Na_Sr in strontium yttrate (Cmcm) (1 in 4) was studied in GGA-PBEsol, where its substitution energy E_sub equals 4.58 eV.